r2SCAN+rVV10 run on RhAgK2Cl6 in P-3m1 finished: valence-band separation Ev1 − Ev2 = 0.05 eV
r²SCAN run on NaCuHfSe3 in Pnma finished: valence-band separation Ev1 − Ev2 = 0.00 eV
r²SCAN run on SrAg2SnF8 in P2/m finished: valence-band separation Ev1 − Ev2 = 0.17 eV
r2SCAN+rVV10 run on KTiPSe5 in C2/m finished: valence-band separation Ev1 − Ev2 = 0.08 eV
r²SCAN run on SrZnSe2O6 in P2_1/c finished: valence-band separation Ev1 − Ev2 = 0.00 eV
r2SCAN+rVV10 run on CaAgZnCl5 in C2/c finished: valence-band separation Ev1 − Ev2 = 0.00 eV
r2SCAN+rVV10 run on Tl2IBr3 in Ibam finished: valence-band separation Ev1 − Ev2 = 0.11 eV
r2SCAN+rVV10 run on Cs6H3IBr2 in C2/m finished: valence-band separation Ev1 − Ev2 = 0.00 eV